crystal & system & method & remark & adsorption energy with surface reaction, referenced to the gas-phase molecule (exothermic negative) [eV] \\
\hline
NF$_3$ adsorbate on a hydroxylated monoclinic HfO$_2$(-111) surface with terminal and bridging OH coverages of 2.3 and 2.3 per nm², respectively & coverage 0.76 per nm², reacted: split into NF (on O) and 2 × F (on Hf), 2 F-N bonds opened & RPBE-D3//r2SCAN+rVV10 & not checked against measurements; other products may be lower & -3.93 \\
Mo(NMe2)4 adsorbed on dried amorphous SiO2, with strained, exposed Si and 1.4 free OH per nm² & coverage 0.69 per nm², reacted: split into MoC6H18N3 (on O) and C2H6N (on Si), 1 Mo-N bond opened & ωB97M-V//r2SCAN+rVV10 & the same calculation in r2SCAN+rVV10 missed its lab check; one small patch, and a learned potential made the glass; the surface is metastable, as it has a lower form; other products may be lower & -2.64 \\
Sn(NMe2)4 adsorbed on Si(100)-(2×1), with one OH and one H on each dimer, and every OH on the same side of the row & coverage 0.85 per nm², reacted: split into SnC6H19N3 (with H from the surface, on Si) and C2H6N (on Si), 1 Sn-N bond opened & RPBE-D3//r2SCAN+rVV10 & not checked against measurements; other products may be lower & -1.26 \\